First-principles data

## YSeO3F in P21/m
r2SCAN meta-GGA results
volume: 17 Å³ per atom

## CdInAsS in R3m, No. 160, uniaxial [0001] strain of -0.75%
MACE-MPA-0 (machine-learned potential) results
volume: 28 Å³ per atom

## InAl$_4$AsPSb$_3$ in Cm, No. 8
DFT-LDA results
volume: 26 Å³ per atom

## Pt$_2$AgAu$_5$ in I4/mmm, No. 139, uniaxial [110] strain of -3%
PET-OMAD-S (machine-learned potential) results
volume: 16 Å³ per atom